Q: What does ωB97M-V/SMD//B3LYP-D4 give for the intermediate in the aqueous cleavage of the Si-Si bond of SiH(OH)2-SiH3 (a cluster model of silicon) by HF (3 further explicit waters, etchant at 1 mol/L, associative path; at this point: adduct)?
A: The Si-Si Wiberg bond order (bond to the leaving group) is 0.90, the intrinsic atomic orbital charge on the central Si is 1.28 e, the intrinsic atomic orbital charge on the leaving Si is 0.28 e and the Si-F Wiberg bond order (new bond) is 0.42.

Q: What does r2SCAN + transition-state theory with r2SCAN vibrations give for the Ca atom adsorbed on the mixed Ca–Si termination of CrB-type CaSi(001) (bulk-terminated surface) (remark: this method missed its lab check on pure metals' adatoms; uses lower magnetic states in which it wasn't relaxed; this ideal face wouldn't be stable in equilibrium)?
A: The log10 of the defect's own diffusion coefficient in cm²/s at 300 °C (along [100]) is -8.7, the log10 of the surface mass-transport diffusivity δD in cm³/s at 100 °C (along [100], stoichiometric crystal) is -27.3, the log10 of the surface mass-transport diffusivity δD in cm³/s at 300 °C (along [100], stoichiometric crystal) is -21.5 and the log10 of the surface mass-transport diffusivity δD in cm³/s at 400 °C (along [100], stoichiometric crystal) is -19.9.

Task: estimate the LAK ΔSCF on r2SCAN geometries result for an O atom (neighbours Ga at 1.97 Å (which has 5 O), Zn at 2.01 Å (4 O), Zn at 2.09 Å (4 O), In at 2.25 Å (5 O); 2.48 Å from the defect) at an O vacancy holding one H (charge +1; as H on metal; the missing O was bonded to 1 In, 1 Ga and 2 Zn; nearest metals Zn at 1.7 Å, Zn at 1.8 Å, Ga at 2.1 Å, In at 3.0 Å and Zn at 3.2 Å) in InGaZnO4 quenched into the amorphous state at 3 K ps⁻¹ (remark: not checked against measurements; a learned potential made the glass; includes a lasting rearrangement of the glass; without the cell's charged background, about 0.2 eV higher per unit of positive charge).
Answer: core-level O 1s binding-energy shift (relative to its element's mean in the defect-free film) 0.02 eV

Q: What does HSE06 on r2SCAN geometries give for a Ga atom (bonded to 4 O; to 5 O without the defect; 2.44 Å from the defect) at an O vacancy (charge +2; the missing O was bonded to 3 Ga; nearest metals Ga at 1.8 Å, Ga at 2.2 Å, Ga at 2.4 Å, Ga at 2.4 Å and Ga at 3.2 Å) in Ga2O3 in the amorphous phase (remark: such values missed their lab check; a learned potential made the glass; includes a lasting rearrangement of the glass)?
A: The quadrupole coupling C_Q of ⁷¹Ga is 14.5 MHz.